Computed values

We ran PBEsol on r²SCAN+rVV10 geometries on a wurtzite-type Al0.67Sc0.33N(0001) capacitor with Ti-terminated TiN(111) electrodes at zero bias (10 cation planes thick, ordered alloy with zigzag chains of the rarer cation, rock-salt TiN strained to fit the film, abrupt single-domain model) (remark: the same calculation in r2SCAN+rVV10 missed its lab check; the electrode is strained by up to 5.6%; includes any change in the interface's bonding) and found that its electron barrier change ΔΦn upon polarization switching (away from the electrode minus toward it) is -0.97 eV.

We ran HSE06 ΔSCF on r²SCAN+rVV10 geometries on an O atom (in C5H13AlO; bonded to C and Al, and to Si of the surface) of reacted AlMe2(OiPr) (inserted into a surface Si-Si bond) on H/Si(100)-(2×1) (1 ML, one H per dimer atom) (coverage 0.85 per nm²) (remark: its lab check passed, but had no case like this; other products may be lower) and found that its binding energy Eb of the oxygen 1s level with respect to the vacuum level of the surface without adsorbates (calibrated to one measured line) is 537.61 eV.

We ran ωB97X-D3(BJ) on gaseous SnMeF2⁻ (singlet, anion of: difluoro(methyl)tin) and found that its ZPE is 1.030 eV, its lowest harmonic vibrational wavenumber is 84 1/cm and its largest harmonic wavenumber is 3127 1/cm.

When phosphorus in an interstitial position (P(i)) in aluminum nitride (charge -1) is calculated with DFT (r2SCAN), the P self-force constant along the softest principal axis is 6.1 eV/Å², the on-site force constant of P along the intermediate principal axis is 30.5 eV/Å² and the on-site force constant of P along the stiffest direction is 36.8 eV/Å².